Computed values

With r2SCAN meta-GGA, we obtain for AlB (space group No. 164) a density of 2.97 g/cm³, a cohesive energy of 4.90 eV/atom and a states at Fermi level of 0.184 per eV per atom. Calculations on Pt3RhO5 (space group No. 25) with r2SCAN meta-GGA yield a net magnetic moment of 0.00 μB/atom. With r2SCAN meta-GGA, we obtain for ZnAlAsTe (space group No. 160) a density of 4.80 g/cm³, an energy above competing phases of 51 meV/atom and a cohesive energy of 3.10 eV/atom. Calculations on Cu2CrO5 (space group No. 88) with r2SCAN meta-GGA yield a largest atomic moment of 0.57 μB, a magnetisation of 0.00 T and a lead of parallel spins over the best other order of -19 meV per magnetic atom.